DFT results

## ordered Ga0.5Al0.5N in P3m1, P3m1 ordered phase, 50% dissimilar pairs
HSE06 results
remark: doubtful: it includes the strain energy of another functional's geometry
energy relative to the P3m1 order with 33% unlike pairs: 0.607 meV/atom

## ordered Cd0.5Hg0.5S in P3m1, P3m1 ordered phase, 17% dissimilar pairs
PBEsol results
energy relative to the P3m1 order with 33% unlike pairs: -0.617 meV/atom

## Zn3S2Se in P63mc
WC results
energy relative to the P3m1 order with 33% unlike pairs: 0.046 meV/atom

## magnesium zinc oxide (MgZn2O3) in P3m1, P3m1 ordered phase, 17% dissimilar pairs
PBE results
energy relative to the P3m1 order with 33% unlike pairs: 2.351 meV/atom

## ordered CdS0.5Se0.5 in P3m1, P3m1 ordered phase, 50% dissimilar pairs
PBE results
remark: doubtful: it includes the strain energy of another functional's geometry
energy relative to the P3m1 order with 33% unlike pairs: 0.273 meV/atom

## ordered GaP0.5As0.5 in P3m1, P3m1 ordered phase, 17% dissimilar pairs
PET-MAD-S 1.6 (machine-learned potential) results
energy relative to the P3m1 order with 33% unlike pairs: -1.133 meV/atom

## CoZnO2 in P3m1, P3m1 order with 50% unlike pairs
SCAN results
remark: doubtful: it includes the strain energy of another functional's geometry
energy relative to the P3m1 order with 33% unlike pairs: -0.497 meV/atom

## ordered Ga0.5Al0.5As in P3m1, P3m1 ordered phase, 17% dissimilar pairs
PBEsol results
energy relative to the P3m1 order with 33% unlike pairs: -0.801 meV/atom

## TaNbC in P3m1, P3m1 order with 17% unlike pairs
PET-OMat-S (machine-learned potential) results
energy relative to the P3m1 order with 33% unlike pairs: 2.124 meV/atom